| formula | space group | method | theoretical smallest direct gap [eV] |
|---|---|---|---|
| Li5N2H2Br | I4/mmm | DFT-r2SCAN | 3.12 |
| BaTeS3 | P21/m | DFT-HSE06 | 2.50 |